Computed values

H-passivated Si(001)-(2×1) with nonrebonded SB step edges, reaction SiH4(g) + H* → SiH3* + H2(g) (exchange with a surface group; the molecule's Si atom gives one of its own H atoms to the leaving group, and takes the surface's) at a surface Si atom at a step's edge, 4.73 nm² cell by r2SCAN+rVV10 → ZPE shift of the forward reaction barrier, from the adsorbed state -0.12 eV, ΔZPE of the transition state relative to the separated reactants -0.09 eV, ΔZPE_ads before reaction 0.03 eV, zero-point correction to ΔE_rxn, from the separated reactants to the separated products -0.09 eV
Ru(0001) with a 0.25 ML p(2×2) O overlayer in hcp hollow sites, reaction HfCl4 → HfCl3* + Cl* (dissociative adsorption), 1.01 nm² cell by r2SCAN+rVV10 → ZPE shift of the forward reaction barrier, from the adsorbed state -0.02 eV, ΔZPE of the transition state relative to the separated reactants -0.01 eV, ΔZPE_ads before reaction 0.01 eV, ΔZPE of reaction (separated reactants → product) 0.01 eV
Si0.5Ge0.5(100)(2×1) with two H per dimer (one on each atom), etch step (*Ge)2(*GeH)Si(OH) + H2O(g) + H2O(g) → (*Ge)2Si(OH)2 + *GeH2 + H2O(g) (H2O breaking the Si-Ge dimer bond, with a second H2O as the proton's relay), at the Si that starts bonded to O at 1.66, Ge at 2.39, Ge at 2.39 and Ge at 2.46 Å, whose 2.46 Å bond breaks, 1.22 nm² cell by r2SCAN+rVV10 (remark: one random arrangement of the alloy) → zero-point energy term ΔZPE in the reaction barrier from the adsorbed state -0.06 eV, ZPE(TS) − ZPE(separated reactants) 0.13 eV, ΔZPE for co-adsorption of both molecules prior to reaction 0.20 eV, change in zero-point energy from isolated reactants to isolated products 0.00 eV
otherwise H-covered GaN(0001), with one Si atom in the nearest like top site that isn't bonded to the site, reaction NH3(g) + CH3* → NH2* + CH4(g) (exchange with a surface group; the molecule's H atom bonds to the surface group's C atom, and the rest of the molecule stays on the surface) at a surface Ga atom, H on three top atoms in four, a neighbouring Ga bears H, 1.05 nm² cell by r2SCAN+rVV10 → ZPE shift of the forward reaction barrier, from the adsorbed state -0.17 eV, ΔZPE of the transition state relative to the separated reactants -0.03 eV, ΔZPE_ads before reaction 0.14 eV, zero-point correction to ΔE_rxn, from the separated reactants to the separated products 0.04 eV